Calculated properties

Calculations on Cd₂SnO₄ in Pbam, orthorhombic with DD-r2SCANH with spin-orbit coupling yield a DD-r²SCANH direct–fundamental gap difference E_g,dir − E_g of 0.04 eV.
With DD-r2SCANH, we obtain for xenotime HoPO₄ (remark: 4f levels left out) a DD-r²SCANH direct–fundamental gap difference E_g,dir − E_g of 0.00 eV.
Calculations on Sc₂TeS₂ in Immm, orthorhombic with DD-r2SCANH with spin-orbit coupling yield a DD-r²SCANH direct–fundamental gap difference E_g,dir − E_g of 0.56 eV.
With DD-r2SCANH with spin-orbit coupling, we obtain for GaNbO₄ in C2/m, monoclinic a DD-r²SCANH direct–fundamental gap difference E_g,dir − E_g of 0.29 eV.
With DD-r2SCANH with spin-orbit coupling, we obtain for beta-TaON in P2₁/c, monoclinic a DD-r²SCANH direct–fundamental gap difference E_g,dir − E_g of 0.22 eV.
Calculations on Na₃GaS₃ in P2₁/c, monoclinic with DD-r2SCANH with spin-orbit coupling yield a DD-r²SCANH direct–fundamental gap difference E_g,dir − E_g of 0.04 eV.
With DD-r2SCANH with spin-orbit coupling, we obtain for ordered Mg₀.₂₅Hg₀.₂₅Zn₀.₅Se in I4̄, tetragonal a DD-r²SCANH direct–fundamental gap difference E_g,dir − E_g of 0.00 eV.
Calculations on SrAg₂SiSe₄ in I222, orthorhombic with DD-r2SCANH with spin-orbit coupling yield a DD-r²SCANH direct–fundamental gap difference E_g,dir − E_g of 0.35 eV.